Calculations on the V_S defect in NaBS2 [R-3c] (atomic position 18e: 0.24, 0, 0.25) with DD-RSH-CAM (remark: further charges may be stable) yield a (1+/2+) thermodynamic transition level above the valence band edge of 0.83 eV, a (1+/2+) thermodynamic transition level below the conduction band edge of 3.81 eV, a (0/1+) thermodynamic transition level above the valence band edge of 2.47 eV, a (0/1+) thermodynamic transition level below the conduction band edge of 2.17 eV, a (1-/0) thermodynamic transition level above the valence band edge of 3.94 eV and a (1-/0) thermodynamic transition level below the conduction band edge of 0.71 eV. With DD-RSH-CAM, we obtain for the H_i defect in KInBr4 [Pnna] a (1-/1+) thermodynamic transition level above the valence band edge of 3.86 eV and a (1-/1+) thermodynamic transition level below the conduction band edge of 2.04 eV. Calculations on Br vacancy in WOBr4 [I4] with DD-RSH-CAM (remark: further charges may be stable) yield a (0/1+) thermodynamic transition level above the valence band edge of 1.87 eV and a (0/1+) thermodynamic transition level below the conduction band edge of 0.40 eV. Calculations on the N_O defect in alpha-GaPO4 [P3121] (6c lattice site at (0.13, 0.73, 0.8) in reduced coordinates) with r²SCAN with HSE06 band edges yield a (0/1+) thermodynamic transition level above the valence band edge of 1.43 eV, a (0/1+) thermodynamic transition level below the conduction band edge of 5.25 eV, a (1-/0) thermodynamic transition level above the valence band edge of 3.32 eV and a (1-/0) thermodynamic transition level below the conduction band edge of 3.37 eV. Calculations on interstitial S in InPS4 [I-4] with hybrid DFT (HSE06) (remark: further charges may be stable) yield a (0/2+) thermodynamic transition level above the valence band edge of 0.72 eV, a (0/2+) thermodynamic transition level below the conduction band edge of 2.77 eV, a (2-/0) thermodynamic transition level above the valence band edge of 2.97 eV and a (2-/0) thermodynamic transition level below the conduction band edge of 0.53 eV. Calculations on the (N_P–Si_In) defect complex in ZB InP with hybrid DFT (HSE06) (remark: at or just beyond a band edge in HSE06) yield a (0/1+) thermodynamic transition level above the valence band edge of 1.41 eV and a (0/1+) thermodynamic transition level below the conduction band edge of -0.06 eV. With r²SCAN with HSE06 band edges, we obtain for the H_i defect in BaHI3O9 [P21/c] a (1-/1+) thermodynamic transition level above the valence band edge of 2.92 eV and a (1-/1+) thermodynamic transition level below the conduction band edge of 1.82 eV. Calculations on the (Ta_Hf–Zr_Hf) defect complex in HfO2 [Pca21] with hybrid DFT (HSE06) (remark: some electrons of Ta_Hf–Zr_Hf(-4) may be the host's own) yield a (4-/3-) thermodynamic transition level above the valence band edge of 5.48 eV and a (4-/3-) thermodynamic transition level below the conduction band edge of 0.60 eV. Calculations on the V_W defect in 2H-WSe2 with r²SCAN+rVV10 with HSE06 band edges yield a (1-/0) thermodynamic transition level above the valence band edge of 0.51 eV, a (1-/0) thermodynamic transition level below the conduction band edge of 0.99 eV, a (2-/1-) thermodynamic transition level above the valence band edge of 0.93 eV, a (2-/1-) thermodynamic transition level below the conduction band edge of 0.57 eV, a (3-/2-) thermodynamic transition level above the valence band edge of 1.47 eV and a (3-/2-) thermodynamic transition level below the conduction band edge of 0.03 eV. Calculations on the Sn_V defect in SrSnV2O8 [C2/c] with r²SCAN with HSE06 band edges yield a (1-/0) thermodynamic transition level above the valence band edge of 1.77 eV and a (1-/0) thermodynamic transition level below the conduction band edge of 3.08 eV. Calculations on the P_S defect in I-Cu2WS4 with r²SCAN+rVV10 with HSE06 band edges yield a (0/1+) thermodynamic transition level above the valence band edge of 0.26 eV, a (0/1+) thermodynamic transition level below the conduction band edge of 2.07 eV, a (1-/0) thermodynamic transition level above the valence band edge of 1.23 eV and a (1-/0) thermodynamic transition level below the conduction band edge of 1.10 eV. With hybrid DFT (HSE06), we obtain for interstitial H in RbAuBr4 [P21/c] (remark: further charges may be stable) a (0/1+) thermodynamic transition level above the valence band edge of 1.52 eV, a (0/1+) thermodynamic transition level below the conduction band edge of 0.92 eV, a (1-/0) thermodynamic transition level above the valence band edge of 2.39 eV and a (1-/0) thermodynamic transition level below the conduction band edge of 0.04 eV. With hybrid DFT (HSE06), we obtain for the Li_Mg defect in inverse spinel MgGa2O4 [P4122] a (0/1+) thermodynamic transition level above the valence band edge of 0.90 eV, a (0/1+) thermodynamic transition level below the conduction band edge of 3.86 eV, a (1-/0) thermodynamic transition level above the valence band edge of 0.96 eV and a (1-/0) thermodynamic transition level below the conduction band edge of 3.79 eV. With DD-RSH-CAM, we obtain for the As_S defect in GaS [P-6m2] (Wyckoff position 2i (2/3, 1/3, 0.15)) (remark: further charges may be stable) a (1-/0) thermodynamic transition level above the valence band edge of 0.82 eV and a (1-/0) thermodynamic transition level below the conduction band edge of 1.95 eV. With DD-RSH-CAM, we obtain for Zn vacancy in BaZnAsF [P4/nmm] (remark: further charges may be stable) a (0/2+) thermodynamic transition level above the valence band edge of 0.25 eV, a (0/2+) thermodynamic transition level below the conduction band edge of 1.20 eV, a (2-/0) thermodynamic transition level above the valence band edge of 0.37 eV and a (2-/0) thermodynamic transition level below the conduction band edge of 1.08 eV. Calculations on the Pr_Mg defect in MgBe2Te3 [Cc] with hybrid DFT (HSE06) (remark: further charges may be stable; 4f levels left out) yield a (0/1+) thermodynamic transition level above the valence band edge of 2.04 eV and a (0/1+) thermodynamic transition level below the conduction band edge of 0.72 eV. Calculations on the V_Nb defect in double perovskite Sr2AlNbO6 with hybrid DFT (HSE06) yield a (5-/1-) thermodynamic transition level above the valence band edge of 1.85 eV and a (5-/1-) thermodynamic transition level below the conduction band edge of 2.66 eV. With r²SCAN with HSE06 band edges, we obtain for the V_Se defect in wurtz-stannite Cu2CdSiSe4 (4b position, fractional coordinates 0.23, 0.16, 0.64) a (0/2+) thermodynamic transition level above the valence band edge of 0.28 eV, a (0/2+) thermodynamic transition level below the conduction band edge of 1.29 eV, a (1-/0) thermodynamic transition level above the valence band edge of 1.40 eV, a (1-/0) thermodynamic transition level below the conduction band edge of 0.17 eV, a (2-/1-) thermodynamic transition level above the valence band edge of 1.48 eV and a (2-/1-) thermodynamic transition level below the conduction band edge of 0.08 eV. Calculations on Ge on Y's site next to a vacancy of O in cubic Y2O3 [Ia-3] with hybrid DFT (HSE06) yield a (3-/2-) thermodynamic transition level above the valence band edge of 5.04 eV and a (3-/2-) thermodynamic transition level below the conduction band edge of 0.62 eV. Calculations on the S_Cd defect in Cd2SeS [P-4m2] with r²SCAN+rVV10 with HSE06 band edges yield a (1+/2+) thermodynamic transition level above the valence band edge of 0.06 eV, a (1+/2+) thermodynamic transition level below the conduction band edge of 1.71 eV, a (0/1+) thermodynamic transition level above the valence band edge of 0.46 eV, a (0/1+) thermodynamic transition level below the conduction band edge of 1.30 eV, a (1-/0) thermodynamic transition level above the valence band edge of 1.43 eV and a (1-/0) thermodynamic transition level below the conduction band edge of 0.33 eV. Calculations on the In_S defect in tetragonal AgInS2 with hybrid DFT (HSE06) (remark: further charges may be stable) yield a (1+/3+) thermodynamic transition level above the valence band edge of 0.37 eV, a (1+/3+) thermodynamic transition level below the conduction band edge of 1.15 eV, a (0/1+) thermodynamic transition level above the valence band edge of 1.24 eV and a (0/1+) thermodynamic transition level below the conduction band edge of 0.29 eV. With DD-RSH-CAM, we obtain for the Al_Zn defect in alpha-BaZn2As2 (4c lattice site at (0.05, 0.25, 0.62) in reduced coordinates) (remark: further charges may be stable) a (0/1+) thermodynamic transition level above the valence band edge of 0.75 eV and a (0/1+) thermodynamic transition level below the conduction band edge of 0.00 eV. Calculations on a substitutional holmium impurity at the tin site in tetragonal ordered Sn$_{0.5}$Ge$_{0.5}$O$_{2}$ [I4$_{1}$md] with r²SCAN with HSE06 band edges (remark: further charges may be stable; 4f levels left out) yield a (1-/0) thermodynamic transition level above the valence band edge of 0.84 eV and a (1-/0) thermodynamic transition level below the conduction band edge of 2.22 eV. Calculations on the F_i defect in Cs2HfF6 [P-3m1] with r²SCAN with HSE06 band edges (remark: further charges may be stable) yield a (1-/0) thermodynamic transition level above the valence band edge of 4.30 eV and a (1-/0) thermodynamic transition level below the conduction band edge of 5.28 eV. Calculations on Au on Si's site next to interstitial Cr in diamond cubic Si [Fd-3m] with DFT (r2SCAN) yield a (0/1+) thermodynamic transition level above the valence band edge of 0.12 eV and a (1-/0) thermodynamic transition level above the valence band edge of 0.83 eV. With DD-RSH-CAM, we obtain for Sb on Ge's site in K4GeSe4 [P-43n] (site 6c at 0.25 0.5 0) a (0/1+) thermodynamic transition level above the valence band edge of 2.80 eV, a (0/1+) thermodynamic transition level below the conduction band edge of 1.63 eV, a (1-/0) thermodynamic transition level above the valence band edge of 3.46 eV and a (1-/0) thermodynamic transition level below the conduction band edge of 0.97 eV. With DD-RSH-CAM, we obtain for the V_S defect in RhSF [P3m1] (remark: further charges may be stable) a (1-/0) thermodynamic transition level above the valence band edge of 0.53 eV, a (1-/0) thermodynamic transition level below the conduction band edge of 1.85 eV, a (2-/1-) thermodynamic transition level above the valence band edge of 2.34 eV and a (2-/1-) thermodynamic transition level below the conduction band edge of 0.04 eV. With r²SCAN+rVV10 with HSE06 band edges, we obtain for the F_Te defect in Ba4In2Te2Se5 [P4/mbm] a (1-/1+) thermodynamic transition level above the valence band edge of 1.26 eV, a (1-/1+) thermodynamic transition level below the conduction band edge of 1.41 eV, a (2-/1-) thermodynamic transition level above the valence band edge of 2.21 eV, a (2-/1-) thermodynamic transition level below the conduction band edge of 0.46 eV, a (3-/2-) thermodynamic transition level above the valence band edge of 2.29 eV and a (3-/2-) thermodynamic transition level below the conduction band edge of 0.38 eV. Calculations on the Al_Mg defect in MgSn(BO3)2 [R-3] with hybrid DFT (HSE06) yield a (1-/1+) thermodynamic transition level above the valence band edge of 4.98 eV and a (1-/1+) thermodynamic transition level below the conduction band edge of 0.86 eV. With r²SCAN with HSE06 band edges, we obtain for the V_P defect in AgAlP2S6 [Fdd2] a (1-/0) thermodynamic transition level above the valence band edge of 1.68 eV and a (1-/0) thermodynamic transition level below the conduction band edge of 1.48 eV. With r²SCAN+rVV10 with HSE06 band edges, we obtain for the Te_Sb defect in SrLaSbTe [R3m] a (0/1+) thermodynamic transition level above the valence band edge of 0.90 eV and a (0/1+) thermodynamic transition level below the conduction band edge of 0.01 eV. Calculations on the C_P defect in Sr2ZnBiP [P21/m] with r²SCAN+rVV10 with HSE06 band edges yield a (1-/0) thermodynamic transition level above the valence band edge of 0.16 eV and a (1-/0) thermodynamic transition level below the conduction band edge of 0.68 eV.